Q: What does DFT (r2SCAN) give for BaZrB2O6 (space group R-3)?
A: The energy of formation is -3.18 eV/atom.

Q: What does r²SCAN+rVV10 give for PdSeO3 (space group C2/m)?
A: The energy of formation is -0.70 eV/atom.

Q: What does DFT (r2SCAN) give for HfN6 (space group P63/m)?
A: The energy of formation is -0.04 eV/atom.

Task: estimate the hybrid DFT (HSE06) result for Li8GeO6 (space group Cm).
Answer: energy of formation -1.95 eV/atom

Q: What does r²SCAN+D4 give for MoGaO4 (space group C2/m)?
A: The energy of formation is -2.14 eV/atom.

Task: estimate the DFT (r2SCAN) result for Sr2NaN (space group P-3m1).
Answer: energy of formation -0.51 eV/atom

Q: What does DFT (PBEsol) give for LiSrH2Br (space group P4/nmm)?
A: The energy of formation is -0.95 eV/atom.

Task: estimate the DFT (r2SCAN) result for W2LaCsO8 (space group I-4).
Answer: energy of formation -2.67 eV/atom